The (1 0 0) facet of orthorhombic titanium orthosilicate (TiSiO4) (Cmmm, no. 65) (6.3 Å slab) was studied in PBEsol+U, where its ionization potential equals 7.9 eV.
Within SCAN, a N dopant on a C site (N_C) in tetragonal tantalum(IV) carbide (TaC) (I4/mmm, no. 139) (-1.6% biaxial strain in the (001) plane, 1/16 doping) is found to have a DOS near EF (about ±0.4 eV) of 0.272 states/eV per atom.
Within DFT-PBE, the (1 0 0) facet of monoclinic PdNi (C2/m, no. 12) (8.7 Å slab) is found to have a net magnetic moment μ of 0.6 μB/atom.
tetragonal Ga2AlAs2P (I-4m2, no. 119) was studied in DFT-PBE, where its calculated band gap equals 1.1 eV.
Within DFT-PBEsol, the (0 0 1) facet of B20 nickel monosilicide (6.7 Å slab) is found to have a specific surface energy of 1.1 J/m^2.
Within PET-OMat-S (machine-learned potential), FePtSi2 (P21) (remark: without LO-TO splitting) is found to have a highest Γ-point phonon frequency of 377 cm-1.
Within DFT-r2SCAN, monoclinic HfZr2TiSO7 (C2, no. 5) (remark: doubtful) is found to have an electron effective mass m* of 1.10 m_0.
Within DFT-r2SCAN, a (001) film of TiSi2 (about 11 Å thick, with V for the outermost Ti) is found to have a work function of 4.1 eV.
Within DFT-r2SCAN, the (0 0 1) facet of insoluble anhydrite (anhydrous calcium sulfate) (10.5 Å slab) is found to have a specific surface energy of 0.4 J/m^2.
The (1 0 0) facet of orthorhombic ZrPtSi2 (Pmn2_1, no. 31) (8.1 Å slab) was studied in MACE-MPA-0 (machine-learned potential), where its specific surface energy equals 1.2 J/m^2.
Within DFT-PBE, orthorhombic CaZn4Pd (Cmmm, no. 65) is found to have a ρ_calc of 6.333 g/cm³, a mean nearest-neighbour distance of 2.713 angstrom, a lattice parameter a of 5.340 angstrom, a lattice parameter b of 9.404 angstrom, a c lattice constant of 4.261 angstrom and an average distance between Pd and its 6 nearest neighbours of 2.661 angstrom.
The (11-20) facet of rhombohedral Ag2ClBr (R-3m, no. 166) (8.1 Å slab) was studied in HSE06@PBE, where its ionization potential equals 6.8 eV.